First-principles data

| Compound | Symmetry | Theory | Directionally averaged hole effective mass (harmonic mean) [m_e] | G_VRH [GPa] | Modulus of elasticity (Hill average) [GPa] | Stiffness matrix element C11 [GPa] | Stiffness matrix element C12 [GPa] |
|---|---|---|---|---|---|---|---|
| CdAlAsTe | R3m | GGA-PBEsol | 0.143 | 23.43 | 61.33 | 85.93 | 34.54 |